DFT results

Calculations on SrZnGa2Sn (Imm2) with hybrid DFT (HSE06) yield a DOS near EF (about ±0.2 eV) of 0.160 states/eV per atom.